According to DFT (r2SCAN), monoclinic Ga2O3 has a lattice thermal conductivity along the most conductive direction at 300 K (BTE, r2SCAN) of 22.23 W m⁻¹ K⁻¹.
According to DFT (r2SCAN), CdBaO2 (Pnma, orthorhombic) has a lattice thermal conductivity along the most conductive direction at 300 K (BTE, r2SCAN) of 4.01 W m⁻¹ K⁻¹ and a lattice thermal conductivity enhancement on isotopic purification at 300 K (r2SCAN) of 0.6 %.